| formula | symmetry | system | functional | remark | result |
|---|---|---|---|---|---|
| amorphous In-Ga oxide (In:Ga = 1:5) | - | metal with a share of the trapped electrons at an O vacancy (charge 0) | LAK ΔSCF on r2SCAN geometries | not checked against measurements; a learned potential made the glass; some sites include a lasting rearrangement of the glass | mean Ga 2p core-level binding-energy shift over 50 Ga sites (relative to the Ga mean in the defect-free film) -0.46 eV; lowest shift in Ga 2p core-electron binding energy (ΔCEBE) among 50 gallium sites, measured from the gallium mean in the defect-free film -1.29 eV; shift in Ga 2p core-electron binding energy (ΔCEBE) from the Ga average of the film without defects, maximum of 50 gallium sites 0.03 eV; 1-standard-deviation spread of the Ga 2p XPS chemical shift over the 50 sites at which that atom is gallium 0.30 eV; mean Ga 2p binding energy of the 40 sites bound to 3 O minus that of all Ga atoms in the defect-free film -0.48 eV; mean Ga 2p binding energy of the 10 sites bound to 4 O minus that of all Ga atoms in the defect-free film -0.40 eV |
| indium gallium oxide (amorphous, 2 In per 1 Ga) | - | Ga atom (neighbours O at 1.85, 1.90 and 1.98 Å; H at 1.57 Å; nearest metal Ga at 3.10 Å; 1.57 Å from the defect) at interstitial H (charge -1; as H on metal; nearest metals Ga at 1.6 Å, In at 2.5 Å, In at 2.8 Å, In at 3.0 Å and Ga at 3.2 Å) | HSE06 ΔSCF on r2SCAN geometries | not checked against measurements; a learned potential made the glass; usually not the lowest form at this charge; without the cell's charged background, about 0.2 eV higher per unit of positive charge | ΔBE(Ga 2p) relative to the Ga mean in the defect-free film -0.36 eV |
| zinc-blende gallium monoarsenide | No. 216 | H in an interstitial position adjacent to a Se substitutional on As, charge 0, atom: Ga with 1 H at 1.62 Å and 3 As at 2.42 Å, 1.6 Å from the defect | PBEsol ΔSCF on r2SCAN geometries | such values missed their lab check, which had only other elements; one k-point can split like atoms by about 0.3 eV | Ga 2p core-electron binding energy shift (ΔCEBE) relative to the pristine lattice -0.43 eV |
| gallium zinc oxide (amorphous, 1 Ga per 1 Zn) | - | Ga atom (neighbours O at 1.81, 1.81, 1.94 and 1.99 Å; nearest metal Zn at 2.95 Å), defect-free, quenched sample 4 | r2SCAN ΔSCF | not checked against measurements; a learned potential made the glass | ΔBE(Ga 2p) relative to the Ga mean in the defect-free film 0.37 eV |
| beta-gallium sesquioxide | - | Pd substitutional on Ga, charge +1, on the Ga site with 6 O at 1.94 to 2.07 Å, atom: Ga with 6 O at 1.91 to 2.12 Å, 3.1 Å from the defect | HSE06 ΔSCF on r2SCAN geometries | such values missed their lab check, which had only other elements | gallium 2p core-electron binding energy minus its value at the same site in the defect-free lattice 0.42 eV; Ga 2p XPS chemical shift vs. the mean of all gallium sites in the defect-free crystal 0.38 eV |
| amorphous InGaZnO4 | - | Ga atom (neighbours O at 1.80, 1.82, 1.86 and 1.89 Å; nearest metal Zn at 2.90 Å; 3.65 Å from the defect) at interstitial H (charge +1; as a hydroxyl; nearest metals Ga at 2.6 Å, In at 2.7 Å, In at 2.7 Å, Ga at 3.0 Å and Zn at 3.4 Å) | r2SCAN ΔSCF | not checked against measurements; a learned potential made the glass; includes a lasting rearrangement of the glass; without the cell's charged background, about 0.2 eV higher per unit of positive charge | ΔBE(Ga 2p) relative to the Ga mean in the defect-free film -0.08 eV |
| amorphous indium gallium zinc oxide with an atomic ratio of In:Ga:Zn = 2:1:1 | - | Ga atom (with a share of the trapped electrons; neighbours O at 1.87, 1.95 and 1.96 Å; nearest metal In at 2.66 Å; 1.62 Å from the defect) at an O vacancy with one H 2.3 Å away (charge -1; as H on metal; the missing O was bonded to 1 In, 1 Ga and 1 Zn; the metals nearest to the vacant site are Ga at 1.6 Å, In at 1.8 Å, Zn at 2.6 Å, Zn at 2.9 Å and Ga at 3.4 Å) | LAK ΔSCF on r2SCAN geometries | not checked against measurements; a learned potential made the glass; metals trap two of the electrons, and in HSE06 such forms are almost never as stable as charge +1; without the cell's charged background, about 0.2 eV higher per unit of positive charge | ΔBE(Ga 2p) relative to the Ga mean in the defect-free film -0.46 eV |